Formula & Case & Method & Longest intra-adsorbate C-H bond length [angstrom] \\
\hline
Mo(N(CH3)2)4 adsorbed on Si-terminated tetragonal MoSi2(112) precovered with 19.4 Mo per nm² & 1.65 nm² cell & rev-vdW-DF2 & 1.16 \\